{"compound": "3R-MoS2", "system": "nickel replacing molybdenum (NiMo)", "method": "DD-RSH-CAM", "remark": "this method missed its lab check", "highest stable defect charge state [e]": 0.00}
{"compound": "ZnSe", "system": "chlorine replacing selenium (ClSe)", "method": "r2SCAN with HSE06 band edges", "remark": "this method missed its lab check", "highest stable defect charge state [e]": 1, "lowest stable charge state q [e]": 0.00}
{"compound": "ZnInGaO4", "space_group": "R3m", "system": "gold replacing indium (AuIn)", "method": "HSE06", "highest stable defect charge state [e]": 2, "lowest stable charge state q [e]": -1}
{"compound": "m-ZrO2", "system": "palladium replacing zirconium (PdZr)", "method": "HSE06", "remark": "a further charge may be stable", "highest stable defect charge state [e]": 0.00, "lowest stable charge state q [e]": -4}
{"compound": "GaN", "system": "palladium interstitial (Pd_i)", "method": "HSE06", "remark": "a lower state may be missing; a further charge may be stable; this method missed its lab check", "highest stable defect charge state [e]": 2, "lowest stable charge state q [e]": 0.00}
{"compound": "AlAs", "system": "antimony replacing aluminum (SbAl)", "method": "r2SCAN with HSE06 band edges", "highest stable defect charge state [e]": 2, "lowest stable charge state q [e]": 0.00}
{"compound": "GaAs", "system": "fluorine interstitial (F_i)", "method": "DD-RSH-CAM", "remark": "a lower state may be missing; this method missed its lab check", "highest stable defect charge state [e]": 1, "lowest stable charge state q [e]": -1}
{"compound": "bixbyite In2O3", "system": "ruthenium interstitial (Ru_i)", "method": "DD-RSH-CAM", "remark": "a lower state may be missing; a further charge may be stable; the carriers may be the host's own; a charge may not be stable; this method missed its lab check", "highest stable defect charge state [e]": 5}
{"compound": "ZnTe", "system": "chlorine interstitial (Cl_i)", "method": "r2SCAN+rVV10 with HSE06 band edges", "remark": "a lower state may be missing", "highest stable defect charge state [e]": 1, "lowest stable charge state q [e]": -1}
{"compound": "3C-SiC", "space_group": "F-43m", "system": "cadmium replacing silicon (CdSi)", "method": "r2SCAN with HSE06 band edges", "remark": "a further charge may be stable", "highest stable defect charge state [e]": 1, "lowest stable charge state q [e]": -2}
{"compound": "wurtzite InN", "space_group": "P63mc", "system": "interstitial Si", "method": "HSE06", "remark": "a further charge may be stable; a lower state may be missing; this method missed its lab check", "highest stable defect charge state [e]": 4, "lowest stable charge state q [e]": 0.00}
{"compound": "zinc-blende Ge0.5Si0.5", "system": "arsenic replacing silicon (AsSi)", "method": "r2SCAN with HSE06 band edges", "remark": "a further charge may be stable; this method missed its lab check", "highest stable defect charge state [e]": 1, "lowest stable charge state q [e]": 0.00}
{"compound": "B4C", "space_group": "Cm", "system": "tantalum interstitial (Ta_i)", "method": "r2SCAN with HSE06 band edges", "remark": "a lower state may be missing; a further charge may be stable", "highest stable defect charge state [e]": 3, "lowest stable charge state q [e]": -3}
{"compound": "AlSb", "system": "zirconium replacing aluminum (ZrAl)", "method": "r2SCAN+rVV10 with HSE06 band edges", "remark": "this method missed its lab check", "highest stable defect charge state [e]": 1, "lowest stable charge state q [e]": -1}
{"compound": "GaSb", "system": "arsenic replacing gallium (AsGa)", "method": "HSE06", "remark": "a further charge may be stable; a charge may not be stable", "highest stable defect charge state [e]": 2}
{"compound": "α-GeSe", "space_group": "Pnma", "system": "interstitial Cr", "method": "DD-RSH-CAM", "remark": "a lower state may be missing; a further charge may be stable; this method missed its lab check", "highest stable defect charge state [e]": 2, "lowest stable charge state q [e]": 0.00}